First-principles data

r²SCAN gives BiHf12In3 (P4/mmm) a reflectance (450 nm) of 50 %, a reflectance (550 nm) of 54 %, a reflectance (633 nm) of 60 % and a reflectance (650 nm) of 60 %.